crystal & case & method & remark & initial-state adsorption energy E$_{ads}$ (negative values indicate binding) [eV] \\
\hline
(2×1) Si(100) with Br on every dimer atom, one each & etch step (*Si)2(*SiBr)SiBr + Br(g) → (*Si)2SiBr2 + *SiBr• (Br• breaking the Si-Si dimer bond), 1.18 nm² slab cell & RPBE//r²SCAN+rVV10 & not checked against measurements; without the halogen atom's spin-orbit coupling & -0.12 \\